Computed values

compound & symmetry & case & functional & substitution energy [eV] \\
\hline
Sr$_{3}$Al$_{3}$Ge$_{2}$SbO$_{14}$ & No. 150 & strontium-site sodium ($\mathrm{Na_{Sr}}$), 1-in-6 replacement & r2SCAN & 5.83 \\